Cu2CdSiTeSe3 [Cm]
functional: HSE06
theoretical min. direct gap: 1.38 eV
bandgap calculated with spin–orbit coupling (SOC): 1.26 eV
theoretical minimum vertical band gap in the presence of SOC: 1.26 eV

CaIr2GaSi [P4/nmm]
functional: r²SCAN
remark: metallic, and in good metals electrons carry most of the heat
bulk modulus divided by modulus of rigidity: 2.67
longitudinal sound velocity: 4.83 km/s
shear-wave speed cs: 2.41 km/s
average acoustic velocity: 2.71 km/s
Debye temperature TD: 312 K
κ_min: 0.81 W/m·K

Ba2Au4Ge3Sb [P-4m2]
functional: r²SCAN
4p-projected electron count per Ge site in the occupied bands: 3.2
band center ε_4p − EF of occupied Ge states: -2.95 eV
5s-projected electron count per Sb site in the occupied bands: 1.8
band center ε_5s − EF of occupied Sb states: -9.50 eV
5p-projected electron count per Sb site in the occupied bands: 3.7
band center ε_5p − EF of occupied Sb states: -3.41 eV

Y2Pd4InSi3 [P-4m2]
functional: r²SCAN
stiffness coefficient c11: 184 GPa
stiffness coefficient c12: 78.7 GPa
stiffness coefficient c13: 122 GPa
stiffness coefficient c33: 174 GPa
stiffness coefficient c44: 50.2 GPa
stiffness coefficient c66: 45.5 GPa